Formula; Space group; System; Method; Remark; Resistivity ρ at 300 K [micro-ohm cm]
TaNbWSi6; Fmm2; -; r2SCAN; -; 12.7
ZrPtPd2; P4/mmm; -; PBEsol; -; 12.1
TiVSi; I4/mmm; -; PBEsol; -; 39.3
Al5Si; Cmmm; -; r2SCAN; -; 4.7
Ag3PdTi4; P4/mmm; -; PBEsol; -; 30.0
ZnSr2Si3; Cm; -; PBEsol; -; 89.5
Co2MoTi2Ta; Fmm2; -; PBEsol; -; 86.5
IrMoTaTi; F-43m; -; r2SCAN; -; 11.1
Pd2Zr3Hf; P4mm; -; PBEsol; -; 20.7
AlZnSr2; R3m; -; r2SCAN; -; 38.1
GaTi4SiC2; P-6m2; -; r2SCAN; -; 20.4
MoHfN2; Pmma; -; r2SCAN; -; 30.0
Ti3Ru4Cu; R-3m; on the lattice of Ti3Ru4Al; r2SCAN; -; 28.1
Pd2NiSi6; P-3m1; -; PBEsol; -; 22.3
CuAu5; P-62m; -; PBEsol; -; 3.7
In3CuCo; P3m1; (11-20)-plane biaxial strain: +1%; r2SCAN; -; 11.0
SrRhSi6; P4/mmm; -; r2SCAN; -; 15.7
MgCoSb; F-43m; -; r2SCAN; -; 14.1
Al3NiPtCuZr3; P-6; -; r2SCAN; -; 52.9
Al3Sr2Ge; Pmm2; -; PBEsol; -; 45.8
Mg2Y3Zn; P-3m1; -; PBEsol; -; 75.5
NbW4Ta2; R-3m; -; PBEsol; -; 5.5
ScSb; P63/mmc; at 1 GPa; r2SCAN; -; 20.9
Ir2Au; I4/mmm; on the lattice of Ir2Pt; PBEsol; -; 10.8
MoTaGe2Si2; Amm2; -; r2SCAN; -; 16.3
TiAg2In; P4mm; -; PBEsol; -; 24.2
In2SrH2; P-3m1; -; PBEsol; doubtful; 51.4
AuWTi; P-3m1; -; PBEsol; -; 49.7
Pt3Ru3W2; P-6m2; -; PBEsol; -; 22.5
Sc2As; P4/nmm; -; PBEsol; -; 37.0
W2Nb2CN3; P3m1; -; PBEsol; -; 14.8
NbHf3C4; Pmmm; -; r2SCAN; -; 19.3